{"compound": "interstitial H near the HfO2/Ge(001) interface", "system": "3.9 Å from interface 1 into the Ge, upper Ge(001)–HfO2 interface, q = +1: bonded to 1 Ge, q = -1: bonded to 1 Ge", "method": "TASK", "remark": "one site in one model; a metastable level in HSE06; its depth differs with its charge; the same calculation in HSE06 missed its lab check", "energy of the 0/-1 charge transition level above the valence-band maximum of germanium [eV]": 0.20}
{"compound": "regular Ge-Ge bond with an added H atom near the nitrided GeO2/Ge(001) interface", "system": "1.1 Å from interface 2 on the Ge side", "method": "TASK", "remark": "one site in one model; a metastable level in HSE06; the passivant doesn't stay bonded at the defect; the defect moves or rebonds away from this site; the same calculation in HSE06 missed its lab check", "energy of the +1/0 charge transition level above the valence-band maximum of germanium [eV]": 0.29}